Calculated properties

TaVMoRu in F-43m, cubic / PET-OMat-S (machine-learned potential) / longitudinal sound velocity vl (polycrystalline) 5.598 km/s / S-wave velocity of the polycrystalline material 2.965 km/s / Debye temperature derived from elastic moduli 398.0 K
Nb6PtSn in Pm-3, cubic / PET-MAD-S 1.6 (machine-learned potential) / longitudinal sound velocity vl (polycrystalline) 4.801 km/s / S-wave velocity of the polycrystalline material 2.300 km/s / Debye temperature derived from elastic moduli 293.6 K
Al2Ga2PAsSb2 in Amm2, orthorhombic / DFT-LDA / longitudinal sound velocity vl (polycrystalline) 5.074 km/s / S-wave velocity of the polycrystalline material 2.912 km/s / Debye temperature derived from elastic moduli 332.0 K
MnFe2Pb3 in Cmmm, orthorhombic / DFT (PBEsol) / longitudinal sound velocity vl (polycrystalline) 3.524 km/s / S-wave velocity of the polycrystalline material 1.997 km/s / Debye temperature derived from elastic moduli 247.0 K
HfMnCoGe in F-43m / GAM / longitudinal sound velocity vl (polycrystalline) 5.542 km/s / S-wave velocity of the polycrystalline material 3.243 km/s / Debye temperature derived from elastic moduli 451.4 K
Ba4Po3Te in Pm-3m, cubic / DFT (PBEsol) / longitudinal sound velocity vl (polycrystalline) 2.884 km/s / S-wave velocity of the polycrystalline material 1.629 km/s / Debye temperature derived from elastic moduli 153.1 K
Ti3Cu in Pm-3n, cubic / PET-OMAD-S (machine-learned potential) / longitudinal sound velocity vl (polycrystalline) 5.649 km/s / S-wave velocity of the polycrystalline material 3.039 km/s / Debye temperature derived from elastic moduli 410.5 K
Zn3ZrTi2N6 in P31m, trigonal / DFT (PBEsol) / longitudinal sound velocity vl (polycrystalline) 6.861 km/s / S-wave velocity of the polycrystalline material 3.195 km/s / Debye temperature derived from elastic moduli 481.9 K
Ag2CdZn3AlGaS8 in P1, triclinic / DFT (PBEsol) / longitudinal sound velocity vl (polycrystalline) 4.922 km/s / S-wave velocity of the polycrystalline material 2.402 km/s / Debye temperature derived from elastic moduli 292.7 K
LaPtCu4 in F-43m, cubic / PET-OMat-S (machine-learned potential) / longitudinal sound velocity vl (polycrystalline) 3.796 km/s / S-wave velocity of the polycrystalline material 1.657 km/s / Debye temperature derived from elastic moduli 222.9 K
BaSrMg2SeS3 in Pmm2, orthorhombic / DFT (PBEsol) / longitudinal sound velocity vl (polycrystalline) 4.795 km/s / S-wave velocity of the polycrystalline material 2.643 km/s / Debye temperature derived from elastic moduli 302.0 K
ZrNiCuZn in F-43m, cubic / PET-OMat-S (machine-learned potential) / longitudinal sound velocity vl (polycrystalline) 4.604 km/s / S-wave velocity of the polycrystalline material 1.819 km/s / Debye temperature derived from elastic moduli 251.1 K
IrSbTe in P213, cubic / PET-OMAD-S (machine-learned potential) / longitudinal sound velocity vl (polycrystalline) 4.529 km/s / S-wave velocity of the polycrystalline material 2.611 km/s / Debye temperature derived from elastic moduli 308.1 K
Rb4Li4TeSe3 in I4mm, tetragonal / DFT (PBEsol) / longitudinal sound velocity vl (polycrystalline) 3.257 km/s / S-wave velocity of the polycrystalline material 1.883 km/s / Debye temperature derived from elastic moduli 206.9 K
HfV3C4 in Pm-3m, cubic / DFT (PBEsol) / longitudinal sound velocity vl (polycrystalline) 8.385 km/s / S-wave velocity of the polycrystalline material 5.059 km/s / Debye temperature derived from elastic moduli 781.2 K
LaNiBi in F-43m, cubic / PET-OMat-S (machine-learned potential) / longitudinal sound velocity vl (polycrystalline) 3.625 km/s / S-wave velocity of the polycrystalline material 2.049 km/s / Debye temperature derived from elastic moduli 230.6 K
VAu3 in I4/mmm, tetragonal / DFT (PBEsol) (remark: not the ground state) / longitudinal sound velocity vl (polycrystalline) 3.732 km/s / S-wave velocity of the polycrystalline material 1.674 km/s / Debye temperature derived from elastic moduli 221.8 K
ScAuZnAl in F-43m, cubic / PET-OMAD-S (machine-learned potential) / longitudinal sound velocity vl (polycrystalline) 4.108 km/s / S-wave velocity of the polycrystalline material 1.834 km/s / Debye temperature derived from elastic moduli 241.8 K
In2Al2As3Sb in Pmm2 / DFT (PBEsol) / longitudinal sound velocity vl (polycrystalline) 4.488 km/s / S-wave velocity of the polycrystalline material 2.461 km/s / Debye temperature derived from elastic moduli 272.8 K
Li6SbO5I in F-43m, cubic / SevenNet-l3i5 (machine-learned potential) / longitudinal sound velocity vl (polycrystalline) 4.977 km/s / S-wave velocity of the polycrystalline material 2.788 km/s / Debye temperature derived from elastic moduli 388.5 K
Al3BAs2P2 in Fmm2 / PET-OMat-S (machine-learned potential) / longitudinal sound velocity vl (polycrystalline) 7.056 km/s / S-wave velocity of the polycrystalline material 4.127 km/s / Debye temperature derived from elastic moduli 506.2 K
VMo3 in Fm-3m, cubic / r2SCAN meta-GGA / longitudinal sound velocity vl (polycrystalline) 6.550 km/s / S-wave velocity of the polycrystalline material 3.395 km/s / Debye temperature derived from elastic moduli 458.3 K
TaHf2MoCo2 in Fmm2, orthorhombic / DFT (PBEsol) / longitudinal sound velocity vl (polycrystalline) 4.549 km/s / S-wave velocity of the polycrystalline material 2.077 km/s / Debye temperature derived from elastic moduli 279.5 K
Sn4Si5Ge in Imm2 / SevenNet-l3i5 (machine-learned potential) / longitudinal sound velocity vl (polycrystalline) 4.643 km/s / S-wave velocity of the polycrystalline material 2.435 km/s / Debye temperature derived from elastic moduli 272.8 K